Computed values

scalar-relativistic r2SCAN predicts that the F–Mn pair (neutral atoms, isolated) (lowest electronic state found, relative to the separated-atom limit) (remark: not checked against measurements) has an interaction energy (0.125 Å apart) of 10961.4 eV, an interaction energy (0.15 Å apart) of 7948.0 eV, an interaction energy (0.2 Å apart) of 4525.9 eV, an interaction energy (0.25 Å apart) of 2805.4 eV, an interaction energy (0.3 Å apart) of 1868.0 eV and an interaction energy (0.35 Å apart) of 1309.5 eV.

scalar-relativistic MP2 gives the In–I pair (neutral atoms, isolated) (lowest electronic state found, relative to the separated-atom limit) (remark: not checked against measurements) an interaction energy (1.4 Å apart) of 53.58 eV, an interaction energy (1.5 Å apart) of 35.44 eV, an interaction energy (1.6 Å apart) of 23.16 eV, an interaction energy (1.8 Å apart) of 8.778 eV, an interaction energy (2 Å apart) of 1.755 eV and an interaction energy (2.2 Å apart) of -1.621 eV.

scalar-relativistic MP2 gives the C–Cl pair (neutral atoms, isolated) (lowest electronic state found, relative to the separated-atom limit) (remark: not checked against measurements) an interaction energy (0.1 Å apart) of 7737.1 eV, an interaction energy (0.125 Å apart) of 5444.9 eV, an interaction energy (0.15 Å apart) of 4037.8 eV, an interaction energy (0.2 Å apart) of 2449.6 eV, an interaction energy (0.25 Å apart) of 1585.8 eV and an interaction energy (0.3 Å apart) of 1062.5 eV.

scalar-relativistic PBE0 gives the Fe–Xe pair (neutral atoms, isolated) (lowest electronic state found, relative to the separated-atom limit) (remark: not checked against measurements) an interaction energy (0.3 Å apart) of 8675.4 eV, an interaction energy (0.35 Å apart) of 5860.3 eV, an interaction energy (0.4 Å apart) of 4110.1 eV, an interaction energy (0.45 Å apart) of 2946.6 eV, an interaction energy (0.5 Å apart) of 2108.6 eV and an interaction energy (0.6 Å apart) of 1135.0 eV.

scalar-relativistic MP2 gives the Be–Cu pair (neutral atoms, isolated) (lowest electronic state found, relative to the separated-atom limit) (remark: not checked against measurements) an interaction energy (0.8 Å apart) of 48.67 eV, an interaction energy (0.9 Å apart) of 29.48 eV, an interaction energy (1 Å apart) of 18.38 eV, an interaction energy (1.1 Å apart) of 11.57 eV, an interaction energy (1.2 Å apart) of 7.122 eV and an interaction energy (1.3 Å apart) of 4.109 eV.

scalar-relativistic PBE0 gives the Br–Ir pair (neutral atoms, isolated) (lowest electronic state found, relative to the separated-atom limit) (remark: not checked against measurements) an interaction energy (0.35 Å apart) of 9187.7 eV, an interaction energy (0.4 Å apart) of 6308.9 eV, an interaction energy (0.45 Å apart) of 4451.2 eV, an interaction energy (0.5 Å apart) of 3172.4 eV, an interaction energy (0.6 Å apart) of 1662.1 eV and an interaction energy (0.7 Å apart) of 939.2 eV.

scalar-relativistic CCSD(T) gives the Na–Y pair (neutral atoms, isolated) (lowest electronic state found, relative to the separated-atom limit) (remark: not checked against measurements) an interaction energy (1.3 Å apart) of 28.96 eV, an interaction energy (1.4 Å apart) of 20.54 eV, an interaction energy (1.5 Å apart) of 14.48 eV, an interaction energy (1.6 Å apart) of 10.20 eV, an interaction energy (1.8 Å apart) of 5.296 eV and an interaction energy (2 Å apart) of 2.927 eV.

scalar-relativistic LDA predicts that an isolated pair of neutral K and Sc atoms (lowest electronic state found, relative to the separate atoms) (remark: not checked against measurements) has an interaction energy (0.5 Å apart) of 868.2 eV, an interaction energy (0.6 Å apart) of 523.9 eV, an interaction energy (0.7 Å apart) of 326.6 eV, an interaction energy (0.8 Å apart) of 200.4 eV, an interaction energy (0.9 Å apart) of 125.4 eV and an interaction energy (1 Å apart) of 84.26 eV.